Task: estimate the ωB97M-V//ωB97X-D3(BJ) result for gaseous WO2F2 (name: difluorodioxotungsten).
Answer: O 2p share of the orbital emptied by vertical ionization 98 % and root-mean-square radius of the orbital emptied by vertical ionization 1.6 Å

Q: What does ωB97M-V//ωB97X-D3(BJ) give for gaseous ClO2F (name: fluorodioxochlorine)?
A: The O 2p share of the orbital emptied by vertical ionization is 61 %, the F 2p share of the orbital emptied by vertical ionization is 14 %, the Cl 3p share of the orbital emptied by vertical ionization is 10 %, the Cl 3s share of the orbital emptied by vertical ionization is 9 %, the share of the orbital emptied by vertical ionization that lies outside the free atoms' occupied shells is 5 % and the root-mean-square radius of the orbital emptied by vertical ionization is 1.5 Å.

Q: What does ωB97M-V//ωB97X-D3(BJ) give for gaseous P(OMe)3 (name: trimethoxyphosphine)?
A: The O 2p share of the orbital emptied by vertical ionization is 40 %, the P 3p share of the orbital emptied by vertical ionization is 30 %, the P 3s share of the orbital emptied by vertical ionization is 19 %, the C 2p share of the orbital emptied by vertical ionization is 5 % and the root-mean-square radius of the orbital emptied by vertical ionization is 1.7 Å.

Q: What does ωB97M-V//ωB97X-D3(BJ) give for gaseous Zn(OiPr)2 (name: diisopropoxozinc)?
A: The O 2p share of the orbital emptied by vertical ionization is 74 %, the C 2p share of the orbital emptied by vertical ionization is 17 % and the root-mean-square radius of the orbital emptied by vertical ionization is 1.5 Å.

Q: What does ωB97M-V//ωB97X-D3(BJ) give for gaseous IrO2(OH)2 (name: dihydroxodioxoiridium)?
A: The O 2p share of the orbital emptied by vertical ionization is 60 %, the Ir 5d share of the orbital emptied by vertical ionization is 40 % and the root-mean-square radius of the orbital emptied by vertical ionization is 1.6 Å.

Task: estimate the ωB97M-V//ωB97X-D3(BJ) result for gaseous TaO2(OH) (name: hydroxodioxotantalum).
Answer: O 2p share of the orbital emptied by vertical ionization 98 % and root-mean-square radius of the orbital emptied by vertical ionization 1.6 Å

Task: estimate the ωB97M-V//ωB97X-D3(BJ) result for gaseous SbOF2 (name: difluorooxoantimony).
Answer: O 2p share of the orbital emptied by vertical ionization 93 % and root-mean-square radius of the orbital emptied by vertical ionization 1.0 Å

Task: estimate the ωB97M-V//ωB97X-D3(BJ) result for gaseous dmae (name: 2-dimethylaminoethoxyl radical).
Answer: O 2p share of the orbital emptied by vertical ionization 86 %, H 1s share of the orbital emptied by vertical ionization 11 % and root-mean-square radius of the orbital emptied by vertical ionization 1.2 Å

Task: estimate the ωB97M-V//ωB97X-D3(BJ) result for gaseous SiCl3(OMe) (name: trichloro(methoxy)silane).
Answer: O 2p share of the orbital emptied by vertical ionization 54 %, Cl 3p share of the orbital emptied by vertical ionization 29 %, H 1s share of the orbital emptied by vertical ionization 10 %, C 2p share of the orbital emptied by vertical ionization 6 % and root-mean-square radius of the orbital emptied by vertical ionization 1.9 Å

Task: estimate the ωB97M-V//ωB97X-D3(BJ) result for gaseous CH2FO (name: fluoromethoxy radical).
Answer: O 2p share of the orbital emptied by vertical ionization 84 %, F 2p share of the orbital emptied by vertical ionization 9 %, H 1s share of the orbital emptied by vertical ionization 4 % and root-mean-square radius of the orbital emptied by vertical ionization 1.1 Å

Task: estimate the ωB97M-V//ωB97X-D3(BJ) result for gaseous LuOCl (name: chlorooxolutetium).
Answer: O 2p share of the orbital emptied by vertical ionization 81 %, Cl 3p share of the orbital emptied by vertical ionization 6 %, share of the orbital emptied by vertical ionization that lies outside the free atoms' occupied shells 6 % and root-mean-square radius of the orbital emptied by vertical ionization 1.4 Å

Q: What does ωB97M-V//ωB97X-D3(BJ) give for gaseous CoO(OH) (name: hydroxooxocobalt) (remark: spin-contaminated)?
A: The O 2p share of the orbital emptied by vertical ionization is 79 %, the Co 3d share of the orbital emptied by vertical ionization is 20 % and the root-mean-square radius of the orbital emptied by vertical ionization is 1.3 Å.